At the r2SCAN+D3(BJ) level, SrYAl₂Ga₂ (space group Imm2) shows a cell volume per atom of 20.7 Å³ per atom.

According to LDA, Sr₂CdAsSb (space group Cmc2₁) has a cell volume per atom of 29.2 Å³ per atom.